First-principles data

- the reaction Ru(CH2CHCHCH2)(PhEt)* → Ru(cyclo[C(CHCH3)CHCHCHCHCH])(CH2CHCHCH2)* + H* on Ru(10-11), PhEt: ethylbenzene: rev-vdW-DF2 (remark: the barrier may be far too high, as the path may not begin at the reactant's lowest pose) carbon-hydrogen distance in the activated complex (bond being broken) 1.56 angstrom, modulus of the imaginary harmonic frequency of the transition structure on a rigid slab 801 1/cm, q_Bader(ads) at the TS -0.75 e, zero-point energy correction to the forward activation energy -0.15 eV